Simulation summary

Task: estimate the hybrid DFT (HSE06) result for Cr on Sn's site in rutile SnO2 [P42/mnm] (charge 0, spin 1, about D2h symmetry, nucleus: Sn with 6 O at 2.06 to 2.08 Å, 3.69 Å from the atom with the most spin, mean of 4 alike) (remark: the isotropic part lacks core polarization).
Answer: tin-119 hyperfine tensor eigenvalue with the smallest absolute value -25.8 MHz, ¹¹⁹Sn HFC tensor principal value (second largest in magnitude) -26.1 MHz and A(¹¹⁹Sn) principal value (largest in magnitude) -29.4 MHz